At the PBEsol level, HfIn3N4 (space group Pm-3m) shows a DOS near E$_F$ (about ±0.2 eV) of 0.265 states/eV per atom, a Voigt–Reuss–Hill shear modulus of 70.76 GPa, a Young's modulus E in the Hill approximation of 188.4 GPa, an elastic stiffness constant C$_{11}$ of 311.8 GPa, an elastic stiffness constant C$_{12}$ of 122.8 GPa and an elastic stiffness constant C$_{44}$ of 58.21 GPa.
At the PBEsol level, rhombohedral AsCd$_2$Li$_2$N (space group R3m) shows a DOS near E$_F$ (about ±0.2 eV) of 0.103 states/eV per atom.